Q: What does r²SCAN+rVV10 give for the reaction WCl4* + H2 → WHCl3* + HCl on amorphous HfO2 surface with 6.7 OH groups per nm² following the reaction WCl5 → WCl4* + Cl* (1.19 nm² periodic slab model) (remark: one patch of a glass that a learned potential made)?
A: The length of the new W-H bond in the product is 1.70 Å.